Simulation summary

[vdW-DF2] W5Nb4 (space group I4/mmm): calculated E_g = 0.00 eV
[GGA-PBEsol] Fe8Pt6CoPd (space group P-1), at 20 GPa: calculated E_g = 0.00 eV
[HSE] SnPtZn (space group F-43m): calculated E_g = 0.00 eV
[r2SCAN+rVV10] NiOF3 (space group C2/m), -0.8% axial strain in the [010] direction: calculated E_g = 0.00 eV